First-principles data

free-standing (11-20) film of 12 cation layers cut from hexagonal (P-3m1) La2O3, indexed on a 3.9 × 3.9 × 6.1 Å cell, bare
functional: r²SCAN+rVV10
remark: not checked against measurements; the k-mesh can miss a band edge
two-surface average ionization energy (IE): 4.08 eV
electron affinity averaged over both surfaces: 0.91 eV
calculated VBM–CBM gap (counting any surface states): 3.2 eV

Pca2_1 Hf0.5Zr0.5O2 (011) slab in vacuum (8 cation layers), polar axis c, Hf and Zr in alternate planes, with 2 × (F⁻ added on the positive face and O replaced by F on the negative face) per 37 Å² cell
functional: r²SCAN+rVV10
remark: not checked against measurements; it may have no barrier to the lower form; only metastable; the k-mesh can miss a band edge
ionisation energy of the positively polarised face: 6.17 eV
ionization energy of the negative polar surface: 5.94 eV
electron affinity χ of the positively poled surface: 2.12 eV
E_vac − E_CBM at the negative polar face: 1.90 eV
calculated VBM–CBM gap (counting any surface states): 4.0 eV

unsupported 6-cation-layer ZrO2 (101) slab cleaved from the tetragonal P42/nmc phase, indexed on a 3.6 × 3.6 × 5.2 Å cell, bare, doped with 1 N for O and 1 F for O per 45 Å² cell, dopants in the second cation layer
functional: r²SCAN+rVV10
remark: not checked against measurements; the k-mesh can miss a band edge
vacuum level on the side nearer the dopants minus the valence band edge energy: 6.58 eV
E_vac − E_VBM at the far surface: 7.14 eV
electron affinity χ on the dopant side: 2.60 eV
electron affinity (E_vac − EC), far face: 3.17 eV
calculated VBM–CBM gap (counting any surface states): 4.0 eV

unsupported 6-cation-layer HfO2 (001) slab cleaved from the antipolar Pbca phase, indexed on a 10.0 × 5.2 × 5.0 Å cell, bare, doped with 2 Gd for Hf and 1 O vacancy per 52 Å² cell, dopants in the outermost cation layer
functional: one-shot HSE06 on r²SCAN+rVV10 orbitals and geometries
remark: not checked against measurements; the k-mesh can miss a band edge; 4f levels left out
vacuum level on the side nearer the dopants minus the valence band edge energy: 6.06 eV
E_vac − E_VBM at the far surface: 7.84 eV
electron affinity χ on the dopant side: 1.62 eV
electron affinity (E_vac − EC), far face: 3.40 eV
calculated VBM–CBM gap (counting any surface states): 4.4 eV